crystal	symmetry	functional	result
CaHgTe₂	C2/m, no. 12	r²SCAN+rVV10	formation energy -0.91 eV per atom
CuZrTaS₅	Cmc2₁, no. 36	r2SCAN	atomic volume 22.5 A^3/atom
Sc₃Cu₅	P4/mmm, no. 123	PBEsol	shear modulus 43 GPa; elastic modulus 114 GPa
copper molybdate	C2/c, no. 15	r²SCAN+U	calculated Eg (direct) 2.08 eV